DFT results

Q: What does rev-vdW-DF2 give for the H/Ru(10-10) adlayer (hydrogen coverage 14.4 nm⁻²) (remark: this method missed its lab check on pure metals)?
A: The mean E_ads per H vs. ½ H2(g), negative = exothermic is -0.53 eV.